Computed values

When Zr$_2$HfC$_3$ (I4/mmm, No. 139) is calculated with DFT-PBEsol, the energy of formation is -0.96 eV/atom.